Calculations on Nb2WVC4 (P3m1) with r²SCAN (remark: doubtful) yield an intrinsic resistivity at 300 K of 105.7 μΩ·cm. With GGA-PBEsol, we obtain for TaRhNiCu (I-4m2) an intrinsic resistivity at 300 K of 11.7 μΩ·cm. With GGA-PBEsol, we obtain for orthorhombic Y$_{2}$PtAu (Amm2) (in the unit cell of Y$_{2}$PtCu) an intrinsic resistivity at 300 K of 17.2 μΩ·cm. With r²SCAN, we obtain for tetragonal SrCu$_{2}$Si$_{2}$ (I4/mmm) an intrinsic resistivity at 300 K of 10.1 μΩ·cm. Calculations on tetragonal HfZr$_{2}$Al (I4/mmm) with GGA-PBEsol yield an intrinsic resistivity at 300 K of 40.1 μΩ·cm. With GGA-PBEsol, we obtain for cubic V$_{3}$Mo$_{5}$ (Im$\bar{3}$m) an intrinsic resistivity at 300 K of 4.9 μΩ·cm. Calculations on monoclinic Ag$_{2}$ScPd$_{2}$ (C2/m) with GGA-PBEsol yield an intrinsic resistivity at 300 K of 11.4 μΩ·cm. Measurements on Ni2P (P-62m) find a resistivity of 32 μΩ cm (293 K). Calculations on Ni2P (Fm-3m) with GGA-PBEsol yield an intrinsic resistivity at 300 K of 9.3 μΩ·cm.